BCo3GeY (10-11) in No. 191 was studied in DFT (r2SCAN), where its work function equals 3.92 eV.

Ga2Ni2Pt7Zn7 (110) in No. 65 (nonmagnetic calculation) was studied in DFT (r2SCAN), where its work function equals 4.46 eV.

Within DFT (r2SCAN), MoN2Ti (10-13) in No. 194 is found to have a work function of 3.60 eV.

epsilon-Ag3Sn (100) was studied in RPBE, where its work function equals 4.29 eV.

Co3Si (001) in No. 63 was studied in DFT (r2SCAN), where its work function equals 4.84 eV.

Within DFT (r2SCAN), Al3IrZr2 (01-15) in No. 166 is found to have a work function of 3.98 eV.

Within DFT (r2SCAN), ReV2 (10-14) in No. 164 is found to have a work function of 4.13 eV.

Within DFT (r2SCAN), Co2ScSi2Ti (10-1) in No. 11 is found to have a work function of 3.53 eV.

The (331) surface of TaMnCo2 in Fm-3m was studied in DFT (r2SCAN), where its work function equals 4.46 eV.

Within DFT (r2SCAN), AsSc2Se (10-14) in No. 166 is found to have a work function of 3.29 eV.

Within DFT (r2SCAN), BeRuTi2 (114) in No. 123 is found to have a work function of 3.74 eV.

Within DFT (r2SCAN), Al3Co4LuY4 (021) in No. 63 is found to have a work function of 3.34 eV.